ZnAu3Pd4(110) in P4/mmm, #123 by RPBE (remark: on the Pd2AuZn side of (110), with the saddle 0.06 eV below the gas) => activation barrier Ea for dissociating gaseous H2S on the surface, calculated with the RPBE functional 0.00 eV